Calculations on V_O near the Al2O3/Ge(001) interface (interface 2: lower (001) Ge face in contact with Al2O3, site 0.6 Å inside a-Al2O3, coordinated by 1 Al + 2 Ge) with HISS (remark: one site in one model; one charge is only metastable; includes a wider rearrangement of the stack; not converged with the cell's size; the same calculation in HSE06 missed its lab check) yield an E(0/-2) − E_V, with E_V of Ge of 1.13 eV.
Calculations on the As_O defect in alpha-Al2O3 (space group R-3c) (total spin moment of 1 μB in the +4 charge state and 0 μB in the +3 charge state) with DD-r2SCAN (remark: it has rearranged away from the named sites; an unsure charge correction; such values missed their lab check) yield a vertical PL energy, conduction band electron captured by the defect at q = +4 of 4.33 eV, a vertical optical ionization energy, electron to the conduction band, initial charge state +3 of 7.75 eV, a photon energy of vertical emission on hole capture at charge +3, if radiative of 2.40 eV and a vertical valence-band-to-defect transition energy, initial charge +4 of 5.82 eV.
With RPBE//rev-vdW-DF2, we obtain for atomic I on Si-terminated tetragonal MoSi2(112) with 2.4 (CH3)3CN per nm² preadsorbed (cell cross-section 1.65 nm^2) (remark: the same calculation in rev-vdW-DF2 missed its lab check on clean surfaces; the clean surface's cell may differ in width) a weakening of adsorption relative to the clean surface (positive if weaker) of 0.60 eV.
Calculations on the Na_Ge defect in Ge (1×10²⁰ cm⁻³ defects in the -3 charge state, Na displaced on relaxation into an interstitial–vacancy-like pair, without phonon–carrier scattering) with HSE06 (partly with r2SCAN force constants) + T-matrix and Boltzmann transport (remark: the same calculation in r2SCAN missed its lab check on dopants that give free carriers; from a small supercell, whose images affect the defect strongly; rough, as an atom is too loosely held to be harmonic) yield an average phonon-defect scattering rate at 0.5 THz of 0.23 ns⁻¹, an average phonon-defect scattering rate at 1 THz of 4.9 ns⁻¹, an average phonon-defect scattering rate at 1.5 THz of 62 ns⁻¹, an average phonon-defect scattering rate at 2 THz of 150 ns⁻¹, an average phonon-defect scattering rate at 3 THz of 96 ns⁻¹ and an average phonon-defect scattering rate at 4 THz of 79 ns⁻¹.